| Formula | Space group | Case | Functional | Remark | Result |
|---|---|---|---|---|---|
| ZnCdSc4O8 | F-43m | V_{O}⁰ center (next to 3 Sc and 1 Zn), 28-atom supercell, referenced to the pure elements | rSCAN | doubtful: it includes the strain energy of another functional's geometry | formation energy 6.2 eV |
| cubic In2O3 | - | Pb_{In} center (site 1 of 2), sublattice concentration 1/16 | DFT (r2SCAN) | - | lattice constant a 10.21 Å; mean distance from the doped site to its 6 nearest neighbours 2.273 Å; change in volume per atom 1.497 % |
| InMnV6 | Pm-3 | - | hybrid DFT (HSE06) | - | density of states within about 0.4 eV of the Fermi level 0.684 states/eV per atom |
| ZnNiRhV | P4mm | - | DFT-PBEsol | - | formation energy -0.3 eV/atom |
| In3As2Sb(110) surface | Cmc2_1 | 4.3 Å thick layer | hybrid DFT (HSE06) | - | electron affinity 3.2 eV |
| Al12Sr | C2/m | Ge_{Al} center (site 3 of 3), sublattice concentration 1/24 | DFT (r2SCAN) | - | substitution energy 0.3 eV |
| ZnIrY | P31m | Cd_{Zn} center, sublattice concentration 1/9 | DFT-PBEsol | - | substitution energy 0.4 eV |
| Pb2K2AsSb(11-20) surface | P3m1 | 8.8 Å thick layer | MACE-MPA-0 (machine-learned potential) | - | surface energy 0.3 J/m2 |
| SnTiS3Se | Imm2 | As_{Se} center, sublattice concentration 1/6 | PET-MAD-S 1.6 (machine-learned potential) | - | substitution energy 1.6 eV |
| RbC2N2I3 | Pmmn | Se_{I} center (1-fold site), sublattice concentration 1/12 | r2SCAN+rVV10 | - | calculated widest gap near the Fermi level 2.486 eV; calculated gap between filled and empty levels 0.737 eV |
| V3TeSe5 | Cm | - | r2SCAN+D3(BJ) | - | density of states within about 0.4 eV of the Fermi level 0.535 states/eV per atom; energy of mixing from VTe2 and VSe2 in the C2/m structure -22.16 meV/atom |
| LuLaO3(11-20) surface | P6_3/mmc | 7.6 Å thick layer | hybrid DFT (HSE06) | - | surface energy 1.1 J/m2 |